[MS-PBEl] WC-type ZrSe (space group P-6m2), (11-20) surface, 21.2 Å film (remark: doubtful: it includes the strain energy of another functional's geometry): surface formation energy = 1.4 J m-2
[rVV10] ordered HfS1.2Se0.8 (space group #12) (remark: doubtful): CBM effective mass = 0.58 m0
[GGA-PBEsol] (010) Ni5Si surface (space group #65), thickness t = 5.1 Å: D(E) averaged from about 0.2 eV below to about 0.2 eV above EF = 1.069 states/eV per atom, electron spin polarization in an energy window around EF = -37.39 %, maximum local spin moment = 0.367 μ_B
[r2SCAN meta-GGA] Bi3S4 (space group R-3m) (remark: doubtful: it includes the strain energy of another functional's geometry): formation energy from the elements = -0.3 eV per atom